First-principles data

We ran r²SCAN+D3(BJ)-ATM on a neutral Zn antisite on the Hg site in ordered Cd0.25Hg0.5Zn0.25Te [P-42m, tetragonal] (vs. pure elements, 32 atoms/cell) and found that its E_f is -0.68 eV. When AsCsZn [C2/m, monoclinic] is calculated with HSE (remark: doubtful), the harmonic mean of the directional hole effective masses is 0.335 m_e. We ran MACE-MPA-0 (machine-learned potential) on Fe2SiGe [P21] and found that its volume per atom is 11.7 Å³/atom. We ran GGA-PBEsol on a (101) slab of Cu2I4Zn [I-42m, tetragonal] (10.6 Å slab) and found that its electron affinity χ is 3.13 eV.